At the r²SCAN level, CrSn3Ge3Te7 (R3) shows an E_form of -0.1 eV atom⁻¹.